First-principles data

Within PBEsol + a wind-force scattering model, the jump of one solute Zn atom into a neighboring Ir vacancy in Ir in Fm-3m (2.72 Å jump with fractional vector 0, 0.5, 0.5) (remark: the same calculation in r2SCAN missed its lab check; its sign is often wrong in transition metals) is found to have an electron-wind coefficient K, the wind's effective charge times the resistivity (negative if pushed along the electron flow) (current along the jump) of 29 μΩ cm. The jump of one solute Ni atom into a neighboring Mo vacancy in Mo in Im-3m (2.73 Å jump with fractional vector 0.5, 0.5, 0.5) was studied in RPBE + a wind-force scattering model (remark: the same calculation in r2SCAN missed its lab check; its sign is often wrong in transition metals), where its electron-wind coefficient K, the wind's effective charge times the resistivity (negative if pushed along the electron flow) (current along the jump) equals -130 μΩ cm. The exchange of a host Ru atom with a neighboring Ru vacancy in Ru in P6_3/mmc, no. 194 (hop length 2.7 Å, hop vector (1, 1, 0) in units of the lattice vectors a, b, c) was studied in LAK + a wind-force scattering model (remark: the same calculation in r2SCAN missed its lab check; its sign is often wrong in transition metals), where its electron-wind coefficient K, the wind's effective charge times the resistivity (negative if pushed along the electron flow) (current along the jump) equals 132 μΩ cm. Within RPBE + a wind-force scattering model, the jump of one solute Ni atom into a neighboring Au vacancy in Au in Fm-3m (2.92 Å jump with fractional vector 0, 0.5, 0.5) (remark: the same calculation in r2SCAN missed its lab check; not relaxed in its magnetic state) is found to have an electron-wind coefficient K, the wind's effective charge times the resistivity (negative if pushed along the electron flow) (current along the jump) of -114 μΩ cm. The jump of one solute Ti atom into a neighboring Cu vacancy in Cu in Fm-3m (2.53 Å jump with fractional vector 0, 0.5, 0.5) was studied in LAK + a wind-force scattering model (remark: the same calculation in r2SCAN missed its lab check), where its electron-wind coefficient K, the wind's effective charge times the resistivity (negative if pushed along the electron flow) (current along the jump) equals -323 μΩ cm. Within PBEsol + a wind-force scattering model, the migration of a substitutional Fe impurity atom into a neighboring V_Nb in Nb in Im-3m, no. 229 (hop length 2.86 Å, hop vector (0.5, 0.5, 0.5) in units of the lattice vectors a, b, c) (remark: the same calculation in r2SCAN missed its lab check; its sign is often wrong in transition metals) is found to have an electron-wind coefficient K, the wind's effective charge times the resistivity (negative if pushed along the electron flow) (current along the jump) of 68 μΩ cm.